AlB2-type CrB2 (10-11), thickness t = 7.7 Å | DFT (PBEsol) | average nearest-neighbor distance ⟨dNN⟩: 1.834 Å | film thickness (nucleus to nucleus): 6.338 Å | shortest nearest-neighbor distance: 1.650 Å
Nb4W3Mo2 [P-3m1, trigonal] | SevenNet-l3i5 (machine-learned potential) | lowest Γ-point phonon frequency excluding acoustic modes (imaginary reported as negative): 76.92 cm⁻¹